Calculated properties

crystal  space group  case  theory  remark  result
Sn3Ge5Si4  Cm  Sb substituting for Sn (next to 3 Ge and 1 Sn), 1 in 9  PBEsol  -  computed gap between the highest occupied and lowest unoccupied levels 0.000 eV
TlCoB$_{2}$O$_{6}$  R$\bar{3}$  neutral vacant oxygen site (VO), 30-atom cell, chemical potentials of the pure elements  r2SCAN  -  formation enthalpy 4.04 eV
KNa$_{2}$CrO$_{4}$  I$\bar{4}$2m  -  PBEsol  -  atomic volume 14.8 Å^3/atom
Pd$_{4}$Ag$_{5}$  I4/mmm  (001) surface plane, 7.9 Å thin film  r2SCAN+D3(BJ)  doubtful: the k-mesh, or the interpolation on it, may be too coarse  work function Φ 4.65 eV
CdZn$_{2}$S$_{3}$  Imm2  (100) surface plane, 9.7 Å thin film  r2SCAN+D4  -  surface energy 0.61 J/m²
ZrV$_{3}$Mo$_{2}$N$_{6}$  P3m1  -  MACE-MPA-0 (machine-learned potential)  -  polycrystalline shear modulus in the Voigt-Reuss-Hill approximation 139.0 GPa; E$_{Hill}$ 365.7 GPa; C$_{11}$ 482.9 GPa; C$_{12}$ 210.8 GPa; C$_{13}$ 252.2 GPa; C$_{33}$ 599.1 GPa
SrPdPO$_{5}$  C2/c  neutral lithium at an interstitial site (Li$_{\mathrm{i}}$), 32-site supercell  r2SCAN  -  DOS near E$_{F}$ (about ±0.4 eV) 0.197 states/eV per atom
ordered Ta$_{5}$Mo$_{0.5}$W$_{0.5}$Co$_{4}$  I4/mmm  -  SevenNet-l3i5 (machine-learned potential)  -  highest Γ-point phonon frequency of the simulation cell 220.9 cm^-1; excess enthalpy over a mechanical mixture of P4/mmm Ta$_{5}$MoCo$_{4}$ and P4/mmm Ta$_{5}$WCo$_{4}$ -0.006 meV atom⁻¹
β-PbO  Pbcm  Na substituting for Pb, 1 in 16  LDA  doubtful: it includes the strain energy of another functional's geometry  substitutional energy 0.73 eV
η-AuSn$_{4}$  Ccce  (010) surface plane, 11.7 Å thin film  r2SCAN  -  work function Φ 4.11 eV
BaAlSiF  P4/nmm  (100) surface, 12.6 Å film  SevenNet-l3i5 (machine-learned potential)  -  surface energy 0.54 J/m²
MgIn$_{2}$P$_{2}$  P6$_{3}$/mmc  (10$\bar{1}$0) surface plane, 6.8 Å thin film  HSE06  -  work function Φ 5.06 eV
MgIn$_{2}$HfO$_{6}$  R3  neutral hydrogen at an interstitial site (H$_{\mathrm{i}}$), 40-atom cell, chemical potentials of the pure elements  PET-OMat-S (machine-learned potential)  -  formation enthalpy 0.54 eV
Sb$_{6}$Se$_{2}$Te$_{7}$  Cm  isolated sheet, 1 layer thick  LDA  doubtful  EA 4.34 eV
Pb$_{3}$S$_{2}$Br$_{2}$  C2/m  (001) surface plane, 7.6 Å thin film  LDA  -  ionization potential 5.80 eV
TiCrP8  C2  -  MS0  doubtful  atomic volume 16.4 Å^3/atom